Computed values

Task: estimate the HSE06-D3(BJ)//r2SCAN+rVV10 result for the reaction Ca* + CO(g) → Ca(CO)* at a top Ca atom (originally bonded to 7 F) on CaF₂ (111) surface (1.52 nm² supercell) (remark: not checked against measurements).
Answer: reaction energy ΔE for taking up the ligand -0.25 eV

Q: What does r2SCAN+rVV10 give for a Ge dangling bond (backed by three Ge) near the interface of GeO2 on Ge(001) (0.9 Å into the Ge from interface 1, total charge 0, reaction: Ge-Cl + H2O → Ge-OH + HCl) (remark: one path at one site in one model; not checked against measurements)?
A: The initial-state energy EIS referenced to the isolated neutral passivated dangling bond and H₂O(g) is -0.49 eV and the energy at the top of the reaction barrier, taking the isolated uncharged passivated site plus H₂O in vacuum as zero is 0.48 eV.

Task: estimate the r2SCAN+rVV10 result for a wurtzite-type Zn₀.₆₇Mg₀.₃₃O(0001) capacitor with C-terminated TiC(111) electrodes at zero bias (thickness 8 cation planes, zigzag-ordered alloy, rock-salt TiC electrode strained to the film, single domain, plane 1 adjacent to the interface the polarization points away from) (remark: not checked against measurements; the electrode is strained by up to 6.1%; an electrode reconstructed; an interface reacted).
Answer: out-of-plane polar cation–anion displacement in cation layer 1 1.07 Å, out-of-plane polar cation–anion displacement in cation layer 2 0.57 Å, out-of-plane polar cation–anion displacement in cation layer 3 0.57 Å, out-of-plane polar cation–anion displacement in cation layer 4 0.58 Å, out-of-plane polar cation–anion displacement in cation layer 5 0.58 Å and out-of-plane polar cation–anion displacement in cation layer 6 0.57 Å

Q: What does HSE give for a C vacancy near the interface of SiO2 on 4H-SiC(11-20) (5.3 Å into the 4H-SiC from interface 1, at a site bonded to 4 Si) (remark: one site in one model; a metastable level; this method missed its lab check)?
A: The Fermi level above the amorphous SiO₂ VBM at which charge states -1 and -2 have equal formation energy is 5.16 eV and the trap level (-1/-2) below EC of a-SiO₂ is 2.31 eV.

Task: estimate the r²SCAN result for defect complex of an oxygen vacancy and an added sulfur atom near the a-HfO₂/a-In₂O₃ heterointerface (5.4 Å deep in a-HfO₂, measured from interface 1) (remark: one site in one model; one charge is only metastable; the defect moves or rebonds away from this site; a nearby site is lower; a lower state of another sort isn't counted; includes a wider rearrangement of the stack; an unsure charge correction; its depth differs with its charge; the same calculation in HSE06 missed its lab check).
Answer: Fermi level above the amorphous In₂O₃ VBM at which charge states +6 and +5 have equal formation energy 3.26 eV

Q: What does r2SCAN+rVV10 give for the reaction Si-H + H2S → Si-SH + H2 of one molecule with one Si-H bond in silicon (amorphous, hydrogenated, 10 at.% H, cell formula H₁₂Si₁₀₈) (at one 1.5 Å bond picked for a low product, with the attacked Si bonded to 1 H and 3 Si, and the leaving H to 1 Si, before the molecule comes) (remark: a learned potential made the glass)?
A: The attacked-Si Bader charge is 0.71 e and the QTAIM charge of the leaving H atom is -0.63 e.

Task: estimate the r2SCAN+rVV10 result for the band of the symmetric C-H stretch of CH3 bonded to C (2 modes per cell) at the reacting site after the step Ru(dmbd)(CO)3 → Ru(dmbd)(CO)2* + CO* (dmbd = 2,3-dimethylbutadiene) on Al(111) (clean) (1.1 nm² surface cell) (remark: such values missed their lab check in r2SCAN+rVV10; the product may have lower forms).
Answer: harmonic freq. (intensity-weighted avg.) 3009 cm^-1, fundamental frequency in the Morse oscillator model 2881 cm^-1 and harmonic vibrational frequency upon H-to-D isotopic substitution 2165 cm^-1

Q: What does GGA-PBEsol give for the band of the rock of CH3 bonded to N (mixed with the antisymmetric N-C stretch of CH3 bonded to N; the 3rd highest in wavenumber of 3 such; 6 modes per cell) at the reacting site after the step O-H* + Hf(NMe2)4 → O-Hf(NMe2)3* + HNMe2 on AlN(101̄0) with OH and H coadsorbed one per site on all first-layer Al and N atoms respectively (0.9 nm² surface cell) (remark: the product may have lower forms)?
A: The harmonic freq. (intensity-weighted avg.) is 1041 cm^-1.

Q: What does PBEsol ΔSCF on r2SCAN+rVV10 geometries give for a C atom (in a molecule with no bond to the surface; bonded to H and 2 C; one of 5 alike) of intact adsorbed benzaldehyde on Si(100)-(2×1) with every dimer capped by one OH and one H, the OH groups aligned on one side of the row (adsorption density 0.85 nm⁻²) (remark: its lab check passed, but had no case like this; the surface is metastable, as it has a lower form; at best metastable, as a reacted form is lower; less sure, as electrons probably drifted into a level that the hole pulls down)?
A: The C 1s BE (vs. E_vac of the adsorbate-free surface, one-point calibration to experiment) is 290.03 eV.

Q: What does r2SCAN+rVV10 give for a regular Si-O bond near the interface of HfSiO4 on Si(001) (0.1 Å into the Si from interface 1, the upper (001) face of Si against HfSiO4, total charge 0, reaction: Si-O + H2 → Si-H + H-O) (remark: one path at one site in one model; not checked against measurements)?
A: The forward activation energy is 2.18 eV, the reverse energy barrier is 1.04 eV and the energy of reaction (final minus initial state) is 1.14 eV.

Task: estimate the PBEsol on r2SCAN geometries result for interstitial N (1.4 Å outside the electrode's outer plane; nearest its centre are N at 0.0 Å, Ti at 2.1 Å and Hf at 2.1 Å) in a stack of TiN(111)/m-HfO₂(001)/TiN(111) stack (remark: atoms' shifts narrowly missed their lab check; one small model of the interface).
Answer: initial-state N 1s binding energy shift due to the defect, for a single atom 3.1 Å from the defect centre 0.05 eV, initial-state O 1s binding energy shift due to the defect, for a single atom 3.1 Å from the defect centre 0.08 eV, initial-state N 1s binding energy shift due to the defect, for a single atom 3.3 Å from the defect centre 0.02 eV and initial-state O 1s binding energy shift due to the defect, for a single atom 3.4 Å from the defect centre -0.11 eV

Task: estimate the r2SCAN+rVV10//rev-vdW-DF2 result for I transfer from adsorbed SiH₂I₂ to the surface, leaving adsorbed SiH₂I, on Si-terminated C54-TiSi₂(111) already bearing 3.7 N(CH₃)₂ per square nanometer (supercell area of 1.36 nm²) (remark: the same calculation in rev-vdW-DF2 missed its lab check on clean surfaces' barriers; the layer rearranges into a higher form than its reference, and a lower one may exist; any barrier to entering the layer is left out).
Answer: apparent activation barrier, referenced to the gas-phase reactant 0.26 eV

Q: What does r²SCAN give for an O atom (bonded to 1 In, 1 Ga and 2 Zn; 2.84 Å from the defect) at an O vacancy holding one H (charge -1; as H on metal; the missing O was bonded to 2 In and 2 Zn; nearest metals In at 1.4 Å, In at 2.3 Å, Zn at 2.4 Å, Zn at 3.1 Å and Zn at 3.1 Å) in amorphous mixed oxide of indium, gallium and zinc in the atomic proportions 2:1:3 (remark: not checked against measurements; a learned potential made the glass; it may ionize in a larger cell; metals trap two of the electrons, and in HSE06 such forms are almost never as stable as charge +1; without the cell's charged background, about 0.2 eV higher per unit of positive charge; with the core hole its sign may differ)?
A: The initial-state ΔBE(O 1s) vs. the O mean in the defect-free film is 0.47 eV and the initial-state ΔBE(O 1s) vs. the same atom without the defect is -0.08 eV.

Task: estimate the PBEsol on HSE06 geometries result for Bi_Ge-V_Ge in diamond-cubic Ge (at the measured lattice, charge -2, spin 1/2, about Cs symmetry, nucleus: Ge with 4 Ge at 2.45 to 2.48 Å, 4.26 Å from the atom with the most spin, mean of 2 alike) (remark: probably depends on the cell's size; sensitive to the k-mesh).
Answer: N↑ − N↓ in the atom's Voronoi cell 0.026 electrons

Task: estimate the RPBE//r2SCAN+rVV10 result for the reaction PH2C(CH3)3(g) → PHC(CH3)3* + H* (dissociative adsorption) at the two atoms of one dimer (bare As and bare As) on clean GaAs(001)-β2(2×4) (the dimer is a top one, 2.55 nm² cell) (remark: not checked against measurements; the adsorbed state is at another site).
Answer: E_ads before reaction (negative = bound) -0.29 eV

Task: estimate the r²SCAN result for Ru substituting for Ni at the Σ5 (210)[001] symmetric tilt grain boundary in fluorite NiSi2 (one solute atom per 1.30 nm²) (remark: not checked against measurements; the cut leaves faces that lie above the crystal's plain ones).
Answer: free-surface minus interface segregation energy per solute atom (Rice-Wang, negative = embrittling), with the solute at its as-cleaved surface site 0.95 eV, change in work of separation per area, solute retained at the site exposed by cleavage 0.12 J m⁻² and E(solute at its as-cleaved free-surface site) − E(solute substituted in bulk NiSi₂) 0.63 eV

Q: What does RPBE on r2SCAN geometries give for Na_W substitutional defect in amorphous Ni₅₅W₄₅ (mean of the per-site values) (remark: not checked against measurements; a learned potential made the glass; only 1 site gave a value; sites were chosen for an easy hop of the host's atom)?
A: The energy gained on bringing a W vacancy from far away to a neighbouring site is 0.60 eV.

Q: What does r²SCAN give for Re diffusion along the coincidence interface of Mo(001) with TiN(001) (matched at 8:9 surface cells, rotated by 45°, TiN strained by -0.7% and -0.7%) (remark: this method missed its lab check; an idealized interface)?
A: The Re–V pair migration energy along [010] (Mo sites) is 2.38 eV, the Re–V pair migration energy along [1̄00] (Mo sites) is 2.38 eV, the diffusion barrier of the Re interstitial or interstitialcy along [010] is 2.33 eV and the diffusion barrier of the Re interstitial or interstitialcy along [1̄00] is 2.33 eV.

Q: What does HISS give for an As dangling bond backed by one each of Al, Ga and In, with an O atom added, near the interface of Al₂O₃ on As-terminated In₀.₅Ga₀.₅As(001) (depth 0.8 Å in In₀.₅Ga₀.₅As from interface 2, between its lower As-terminated (001) face and Al₂O₃) (remark: one site in one model; a metastable level in HSE06; a lower structure may be missing; the passivant also bonds to other atoms; the same calculation in HSE06 missed its lab check)?
A: The thermodynamic charge transition level ε(+1/0) referenced to the In₀.₅Ga₀.₅As valence band maximum is 0.68 eV and the thermodynamic charge transition level ε(0/-1) referenced to the In₀.₅Ga₀.₅As valence band maximum is 0.43 eV.

Q: What does r2SCAN-D4/SMD//B3LYP-D4 with no outer waters give for the aqueous conversion of [Ti(C7H5O3)(OH)(H2O)3]²⁺ (distorted octahedral, singlet, ligand bound by 1 carboxyl O and 1 phenolic O, protonated at carboxyl O) to [TiO(C7H6O3)(H2O)4]²⁺ (octahedral, singlet, ligand bound by 1 carboxyl O, protonated at carboxyl O and phenolic O) (balanced by liquid water; ligand, in any protonation state: salicylate) (remark: not checked against measurements)?
A: The standard Gibbs free energy change at 25 °C is 33.4 kJ mol⁻¹.

Task: estimate the PBEsol + Kubo-Greenwood result for randomly distributed N interstitials in ZrAl₃ [I4/mmm] (Strukturbericht D023, 5.8 defects/100 lattice sites, directional average without thermal displacements) (remark: not checked against measurements; the interstitials may not be on their most stable site).
Answer: residual (zero-temperature) resistivity 90.0 micro-ohm cm and residual electrical resistivity normalized by defect concentration 16 μΩ cm per % of sites

Task: estimate the HSE result for a near-interface H_i at the InP(001)/pseudomorphic In₀.₅Ga₀.₅As interface (7.0 Å deep on the InP side of interface 1, q = +1 bonds to 1 P, q = -1 bonds to 1 In) (remark: one site in one model; this method missed its lab check).
Answer: Fermi-contact term A_iso for In-115, atom of highest spin density, q = 0 3614.8 MHz

Task: estimate the optB88-vdW//rev-vdW-DF2 result for the elementary step CH₃CH(CH₃)NH* → CH₃CH(CH₃)N* + H* on the Al/Cu-terminated η2-CuAl(001) surface, with cell axes ordered b < c < a (remark: the same calculation in rev-vdW-DF2 missed its lab check).
Answer: activation barrier relative to the adsorbed reactant 1.48 eV

Q: What does rev-vdW-DF2 give for Rh(acac)(cod) adsorbed on Rh(111) precovered with 5.1 O per nm² (1.57 nm² cell, acac: acetylacetonate, cod: 1,5-cyclooctadiene)?
A: The net Bader charge of the adsorbate is -0.08 e, the ΔΦ (after minus before adsorption) is -1.50 eV and the ω_max of the adsorbate (harmonic) is 3047 cm^-1.

Task: estimate the r²SCAN result for In migration by the vacancy mechanism in MoP [P-6m2] (on P's site, paired with a vacancy of P) (remark: this method missed its lab check).
Answer: activation energy for diffusion with a frozen-in vacancy concentration 1.86 eV

Q: What does DD-RSH-CAM give for C_Se in ordered Mg₀.₂₅Zn₀.₇₅Se [P4̄3m] (atomically ordered alloy) (remark: a charge may not be stable)?
A: The (+3/+4) transition level above the valence band is 0.14 eV, the (+3/+4) transition level below the conduction band is 3.23 eV, the (+2/+3) triple donor level above the valence band is 0.58 eV, the (+2/+3) triple donor level below the conduction band is 2.79 eV, the (+1/+2) double donor level above the valence band is 0.62 eV and the (+1/+2) double donor level below the conduction band is 2.75 eV.

Q: What does r2SCAN on HSE06 geometries give for La on Hf's site next to Ta on Hf's site in HfZrO4 [Pc] (polar orthorhombic phase, Hf and Zr in alternate (001) planes, charge -1, spin 1/2, about C1 symmetry, nucleus: O with 1 Ta at 1.97 Å, 1 Zr at 2.08 Å and 1 La at 2.40 Å, 1.97 Å from the atom with the most spin) (remark: in a test radical the isotropic part was over 25% off the all-electron value)?
A: The ¹⁷O isotropic hyperfine coupling constant is -0.43 MHz and the anisotropic ¹⁷O hyperfine coupling constant b (A∥ = a + 2b) is -4.20 MHz.

Task: estimate the LAK on r2SCAN geometries result for a Ga atom (bonded to 4 O; 3.59 Å from the defect) at an O vacancy with one H 2.2 Å away (charge -1; as H on metal; the missing O was bonded to 2 Ga and 1 Zn; the metals nearest to the vacant site are Ga at 1.4 Å, Ga at 1.6 Å, Zn at 2.4 Å, Ga at 2.7 Å and Zn at 3.1 Å) in amorphous GaZnO_x (Ga/Zn = 5/1) (remark: such values missed their lab check; a learned potential made the glass; metals trap two of the electrons).
Answer: ⁷¹Ga quadrupole coupling constant (C_Q) -7.0 MHz

Task: estimate the PBE0-D3(BJ)//ωB97X-D3(BJ) result for the bimolecular gas-phase exchange Mo(CH₃)₃Cl₂ + Al(CH₃)₃ → Mo(CH₃)₄Cl + Al(CH₃)₂Cl (remark: not checked against measurements; a lower saddle may exist).
Answer: H(TS) − H(separated reactants) at 298 K on the doublet (S = 1/2) surface -12.8 kJ mol⁻¹

Q: What does r2SCAN+rVV10 on rescaled PBEsol geometries give for the surface step with line direction [010] on the (100) plane of W [Im3̄m] (obtained from the unreconstructed stepped (901) surface with single-layer steps and 14.2 Å terraces) (remark: rough, as it depends on the slab's thickness; such dipoles came out smaller than the few measured ones)?
A: The step dipole moment per repeat unit (positive when it reduces the work function) is 0.042 D.

Task: estimate the r2SCAN+rVV10//rev-vdW-DF2 result for N2H4 adsorbed on Ru(0001) precovered with 1.3 cod per nm² (1.59 nm² cell, cod: 1,5-cyclooctadiene) (remark: the same calculation in rev-vdW-DF2 missed its lab check on clean surfaces).
Answer: adsorption energy E_ads (negative = bound) -1.44 eV

Q: What does r2SCAN ΔSCF on r2SCAN+rVV10 geometries give for an I atom (in I3Ti; bonded to Ti) of reacted TiI4 (split into I3Ti (on Ir and O) and I (on Ir)) on Ir(111)-(2×2)-O (θ = 1/4, fcc sites) (adsorption density 0.98 nm⁻²) (remark: its lab check passed, but had no case like this; other products may be lower)?
A: The binding energy of the I 3d5/2 photoemission line (zero at the Fermi level, calibrated using one measured line) is 618.41 eV.